[WC] HgSiCSe, sheet, under +1.5% of biaxial strain in its plane: E_vac − EF = 4.34 eV
[PW91] CuO (101) surface [P4₂/mmc], 7.7 Å film: E_vac − EF = 5.51 eV; vs measured: CuO (tenorite, C2/c): work function 5.3 eV
[PBE] Ti₂HfCN₂ (110) surface [I4/mmm], 8.9 Å film: E_vac − EF = 3.03 eV
[LDA] B20 RuGe (001) surface, 4.8 Å film: E_vac − EF = 4.90 eV
[PBEsol] LiTiO2 [I41/amd], (100) surface, 4.1 Å film: E_vac − EF = 1.96 eV
[r2SCAN+SOC] VW₂Si₆ (010) surface [C2/m], 4.5 Å film: E_vac − EF = 4.50 eV
[r2SCAN] Fe₂CoNi (100) surface [Imm2], 6.2 Å film: E_vac − EF = 4.17 eV
[PBE] TaVH (010) surface [Fdd2], 9.1 Å film: E_vac − EF = 4.41 eV
[rev-vdW-DF2] NiTi, (010) film, about 10 Å thick, with Co for the outermost Ni: E_vac − EF = 4.44 eV
[PBEsol] La₃Mg (111) surface [Pm3̄m], 14.5 Å film: E_vac − EF = 3.17 eV
[PBEsol] WMo [Imma], (001) surface, 4.4 Å film: E_vac − EF = 4.57 eV
[r2SCAN] ferrite (Fe), (001) surface plane, 7.1 Å film: E_vac − EF = 3.70 eV; vs measured: work function 4.4 eV ((001) face, approximate value)
[PBEsol] Ti₂PtAu (110) surface [P4/mmm], 6.0 Å film: E_vac − EF = 4.30 eV
[LDA] MnGaGe (100) surface [P4/nmm], 9.9 Å film: E_vac − EF = 4.77 eV
[WC] LuNbSe₆ [Pm], sheet, 2 layers (remark: doubtful): E_vac − EF = 5.45 eV
[PBE] HfMoN₂ (112̄0) surface [P6̄m2], 7.4 Å film: E_vac − EF = 3.87 eV